Simulation summary

## NbPt3 in Pm-3m, on the lattice of NbIr3
HSE06 results
theoretical band gap: 0.0 eV

## antifluorite Li2S in Fm-3m
optB88-vdW results
theoretical band gap: 3.5 eV

## ScC3O6H3 in R3m
SCAN results
theoretical band gap: 4.1 eV

## C3H6O in P21/c, at 1.5 GPa
MS0 results
theoretical band gap: 4.2 eV